Simulation summary

CoNiGeSi (P2₁, No. 4), +0.8% biaxial strain in the (001) plane by SevenNet-l3i5 (machine-learned potential) -> energy relative to the unstrained structure 0.685 meV/atom, half-trace of the in-plane stress tensor (compression negative) 1.130 GPa